Simulation summary

Compound & Symmetry & Case & Theory & Remark & Result \\
\hline
N$_{2}$H$_{4}$ adsorbed on Rh(111) with a precoverage of 4.0 NH nm⁻² & - & 1.01 nm² cell & rev-vdW-DF2 & - & shortest N–Rh bond length between adsorbate and surface 2.12 angstrom; nitrogen–hydrogen bond length in the adsorbate 1.03 angstrom; N-N bond length of the adsorbed species 1.46 angstrom \\
wz-GaN with Hf and compensating vacancies on 18.8% and 6.25% of the cation lattice sites, respectively & - & stress-free, one quasi-random Ga36Hf9N48 cell & LDA & not checked against measurements; functionals disagree widely & kt2 (electromechanical coupling) 6.4 % \\
dissociation of adsorbed CH$_{2}$CHCH$_{2}$O into adsorbed CH$_{2}$CHCH$_{2}$ and O on Co(0001) & - & - & rev-vdW-DF2 & this method missed its lab check & activation barrier relative to the adsorbed reactant 0.47 eV \\
CaCuP & P6$_{3}$/mmc & r2SCAN structure & r2SCAN + Boltzmann transport with a constant mean free path & this method missed its lab check; its Fermi surface is small, so slight doping could change this greatly; it has a gap, or nearly one, in some functional, so may be no metal; a component's sign depends on the scattering that is assumed; the bands' parts of the mean Hall coefficient nearly cancel, so unequal scattering could change even its sign; so anisotropic that a polycrystal's value can lie far from the mean & ordinary Hall effect (OHE) coefficient in a weak a-axis magnetic field at 295 K (negative for electrons) -105 ×10⁻¹⁰ m³/C; ordinary weak-field Hall coefficient at 295 K with the field along the c axis (negative for electron-like carriers) 560 ×10⁻¹⁰ m³/C; direction-averaged initial slope dρ_H/dB of the ordinary Hall resistivity at 295 K (negative if electron-like) 117 ×10⁻¹⁰ m³/C \\
amorphous InGaZnO4 of low density (4.75 g/cm³) & - & Zn atom (bonded to 4 O at 1.91 to 2.03 Å), defect-free, quenched sample 7 & LAK on r2SCAN geometries & such values missed their lab check; a learned potential made the glass & ⁶⁷Zn quadrupolar coupling constant C_Q 31.3 MHz \\
the gas-phase reaction vtms → SiH(CH3)3 + C2H2 & - & vtms: vinyltrimethylsilane, SiC5H12 & CCSD(T)//PBE0-D3(BJ) & not checked against measurements & heat of reaction, ΔH, at 298 K 174.9 kJ/mol \\
a-InGaZnO (In:Ga:Zn = 3:1:2) & - & Ga atom (bonded to 4 O; 2.33 Å from the defect) at interstitial H (charge -1; as a hydroxyl; nearest metals Ga at 2.3 Å, In at 2.7 Å, In at 2.7 Å, Zn at 3.1 Å and In at 3.2 Å) & r2SCAN & such values missed their lab check; a learned potential made the glass; metals trap two of the electrons, and in HSE06 such forms are almost never as stable as charge +1; includes a lasting rearrangement of the glass & NQCC C_Q for Ga-71 16.6 MHz; quadrupolar asymmetry parameter η$_{Q}$ 0.55 \\
an adlayer of SiCl on Si-terminated ZrSi2(021) (axes c < a < b) & - & 0.92 nm² cell & rev-vdW-DF2 & not checked against measurements & ΔE$_{f}$ per adsorbate at θ = 1.1 nm⁻² (ref. SiH$_{4}$(g), HCl(g), H$_{2}$(g)) -1.72 eV; ΔE$_{f}$ per adsorbate at θ = 2.2 nm⁻² (ref. SiH$_{4}$(g), HCl(g), H$_{2}$(g)) -1.55 eV; ΔE$_{f}$ per adsorbate at θ = 3.3 nm⁻² (ref. SiH$_{4}$(g), HCl(g), H$_{2}$(g)) -1.53 eV; ΔE$_{f}$ per adsorbate at θ = 5.5 nm⁻² (ref. SiH$_{4}$(g), HCl(g), H$_{2}$(g)) -1.35 eV; ΔE$_{f}$ per adsorbate at θ = 6.6 nm⁻² (ref. SiH$_{4}$(g), HCl(g), H$_{2}$(g)) -1.29 eV; ΔE$_{f}$ per adsorbate at θ = 7.6 nm⁻² (ref. SiH$_{4}$(g), HCl(g), H$_{2}$(g)) -1.25 eV \\